{"formula": "SrPdGe₃", "sg": "#107", "case": "substitutional cadmium on the palladium site (Cd_Pd), substitution level 1/5", "xc": "HSE12s", "N(E) within ~0.4 eV of EF [states/eV per atom]": 0.265}